DFT results

PBEsol+U run on ordered Mg0.6Zn0.4O (R-3m) finished: electron band mass = 0.30 m₀
GGA-PBEsol run on Ga3B2P5 (Imm2) finished: electron band mass = 0.36 m₀
r²SCAN run on CsRbZnTe (F-43m) finished: electron band mass = 0.38 m₀
SOGGA11 run on KBiHf2O6 (P4mm) finished: electron band mass = 1.39 m₀
rMGGAC run on ordered Hf0.5Zr0.5RhSb (R3m) finished: electron band mass = 1.52 m₀
AM05 run on CsAcOSe (R3m) finished: electron band mass = 0.36 m₀
r²SCAN+D3(BJ) run on GaBP2 (P3m1) finished: electron band mass = 0.31 m₀
r²SCAN run on RbSnS2F (P2_1/m) finished: electron band mass = 0.69 m₀
LDA (VWN) run on ordered ZnHf0.5Ti0.5N2 (P2/m) finished: electron band mass = 0.68 m₀
r²SCAN run on Mg3BN3 (P4/mmm) finished: electron band mass = 0.30 m₀
r²SCAN run on LiFeBr4 (I-4) finished: electron band mass = 4.46 m₀
OFR2 run on AgAl2Se3I (Cm) finished: electron band mass = 0.21 m₀
GGA-PBEsol run on KRbAsOF5 (Imm2) finished: electron band mass = 0.83 m₀
WC run on CaBaTi2O6 (Amm2) (remark: doubtful) finished: electron band mass = 0.69 m₀
GGA-PBEsol run on Ag2InGaGeO6 (C2) finished: electron band mass = 0.39 m₀
GGA-PBEsol run on CaZr2SO8 (Cmmm) finished: electron band mass = 0.91 m₀
rVV10 run on Zr2PbGeS6Se2 (Cm) finished: electron band mass = 0.57 m₀
LDA+U run on CaHfV2O8 (I-4m2) finished: electron band mass = 0.99 m₀
r²SCAN+D3(BJ) run on ordered Mg0.5Cd0.5At2 (I4_1/a) finished: electron band mass = 0.20 m₀
r²SCAN+D3(BJ)-ATM run on CaAl2Ge2O8 (P-3) finished: electron band mass = 0.44 m₀
HSE run on ScYN2 (P4/nmm) (remark: doubtful) finished: electron band mass = 0.25 m₀
DFT-LDA run on Li4IClBr2 (I-4) finished: electron band mass = 0.43 m₀
HSE run on RbLi2P (R-3m) finished: electron band mass = 0.26 m₀
PBEsol+D3 run on Rb3SbF6 (R3) finished: electron band mass = 2.38 m₀
r²SCAN+rVV10 run on Sr2CrO2Cl2 (I4/mmm) (remark: not the ground state; doubtful) finished: electron band mass = 0.74 m₀
r²SCAN run on MgMnCr4Se8 (F-43m) finished: electron band mass = 0.58 m₀
HSE run on PbSn2ZnSe2S2 (Cm) finished: electron band mass = 0.40 m₀
GGA-PBEsol run on ordered In0.8Al0.2P (Imm2) finished: electron band mass = 0.08 m₀
r²SCAN-L run on ordered Ga0.25Al0.75As0.75Sb0.25 (R3m) finished: electron band mass = 0.14 m₀
DFT-LDA run on ordered Ge2.5Si0.5N4 (F-43m) finished: electron band mass = 0.37 m₀
rVV10 run on Ga2AlB2N5 (Imm2) finished: electron band mass = 0.46 m₀
r²SCAN+rVV10 run on ordered ZnS0.4Se0.4Te0.2 (Imm2) finished: electron band mass = 0.15 m₀